First-principles data

Q: What does PET-OMat-S (machine-learned potential) give for orthorhombic B4 Ni6 Pd1 Pt1 in Amm2?
A: The atomic volume is 9.7 Å³ per atom.

Q: What does r²SCAN give for tetragonal As2 Cd1 Cs2 Sr1 in P-4m2?
A: The atomic volume is 36.1 Å³ per atom.

Task: estimate the r²SCAN result for orthorhombic Mg1 Pd6 Zn5 in Cmmm.
Answer: atomic volume 14.2 Å³ per atom

Q: What does MACE-MPA-0 (machine-learned potential) give for orthorhombic Co1 Rh1 Zr2 in Cmcm?
A: The atomic volume is 17.6 Å³ per atom.